Simulation summary

DFT-r2SCAN run on Ta₃C₂ [P3̄m1, no. 164] finished: density of states within about 0.2 eV of the Fermi energy = 0.493 states/eV per atom, ħω_p (directional average) = 4.420 eV, in-plane Drude plasma frequency = 4.662 eV, Drude plasma energy ħω_p along the c axis = 3.891 eV, orientation-averaged ρλ product = 11.78 10⁻¹⁶ Ω m², basal-plane ρλ = 10.84 10⁻¹⁶ Ω m²
optB86b-vdW+U run on IrCaGe₂ [R3̄m, no. 166], on the lattice of SrIrGe2 finished: density of states within about 0.2 eV of the Fermi energy = 0.631 states/eV per atom, average electron speed at the Fermi level = 4.078 10⁵ m/s
DFT-HSE06 run on Ta2TiVSi4 [Pmm2] finished: density of states within about 0.2 eV of the Fermi energy = 0.298 states/eV per atom
HSEsol run on IrTi₂Si₃ [P4/mmm, no. 123] finished: density of states within about 0.2 eV of the Fermi energy = 0.395 states/eV per atom